First-principles data

crystal & space group & case & functional & remark & result \\
\hline
monoclinic Cu₂ZnSiSe₃Te & Cm, no. 8 & neutral copper-on-tellurium antisite, simulation box of 32 atoms & r²SCAN & - & average outward displacement of the defect's nearest neighbors -0.133 angstrom; largest displacement magnitude among host-lattice atoms 0.394 angstrom \\
InBi & - & film, in (010) orientation,, ≈8-Å-thick layer with the outermost In substituted by Tl, indices in the ordered crystal's lattice basis & r²SCAN & doubtful & D(E) averaged from about 0.2 eV below to about 0.2 eV above EF 0.553 states/eV per atom \\
Hf2Cu2Ga & P4/mbm & neutral Cu vacancy, 30-atom cell & vdW-DF-cx & - & D(E) averaged from about 0.4 eV below to about 0.4 eV above EF 0.668 states/eV per atom \\
tetragonal Ti₄Fe₃Pd & P4/mmm, no. 123 & aluminum on the iron site (site 1 of 3), 1 of 12 replaced & MACE-MPA-0 (machine-learned potential) & - & substitutional energy 0.36 eV \\
ZrSe₂I₂ & - & arsenic on the selenium site (site 1 of 2) in a sheet, 1 of 12 replaced & HSEsol & - & computed largest energy gap near the Fermi level 1.046 eV; computed energy separation between the highest filled and lowest empty states 1.046 eV; total spin moment ms of the cell 1 Bohr magnetons; largest on-site spin moment 0.195 Bohr magnetons \\
MgTeMoO₆ & - & vanadium on the molybdenum site in a sheet, 1 of 4 replaced & PBEsol & - & total spin moment ms of the cell 1 Bohr magnetons; largest on-site spin moment 0.217 Bohr magnetons \\
tetragonal SrZn₁₁ & I4₁/amd, no. 141 & cadmium on the zinc site (site 1 of 3), 1 of 22 replaced & r2SCAN+SOC & - & D(E) averaged from about 0.4 eV below to about 0.4 eV above EF 0.184 states/eV per atom \\
orthorhombic V₅Ge & Cmmm, no. 65 & - & PBEsol & - & bulk modulus 198 GPa \\
hexagonal TaNbCAs & P6₃mc, no. 186 & - & PBEsol & - & D(E) averaged from about 0.4 eV below to about 0.4 eV above EF 0.340 states/eV per atom \\
tetragonal Mn₂GeSe₄ & I4̄2m, no. 121 & (101) surface plane, 15.2 Å thick film & MGGAC & not the ground state & net magnetization 1.43 μ_B/atom \\
hexagonal Zr₆RhAl₂ & P6̄2m, no. 189 & silicon on the aluminum site, 1 of 6 replaced & HSE06 & - & substitutional energy -0.96 eV \\
CsTiO6I & P312 & - & PBEsol & - & volume per atom 17.3 A^3/atom \\
tetragonal ZrV₅Ir₂ & P4̄m2, no. 115 & - & MS1 & doubtful: it includes the strain energy of another functional's geometry & ΔEf -0.46 eV/atom \\
Fe7Si & I4/mmm & (100) surface, 3.9 Å film & HISS & doubtful: the cells may be in different spin or electronic states, so their differences needn't come from the stated change & WF 4.47 eV \\
HfTi2NbN4 & P4mm & As substituting for N (next to 1 Hf, 4 Nb and 1 Ti), 1 in 16 & BEEF-vdW & doubtful: it includes the strain energy of another functional's geometry & substitutional energy 3.95 eV \\
orthorhombic V₃GaN & Cmcm, no. 63 & neutral vacant nitrogen site, simulation box of 30 atoms & HISS & - & D(E) averaged from about 0.4 eV below to about 0.4 eV above EF 0.410 states/eV per atom \\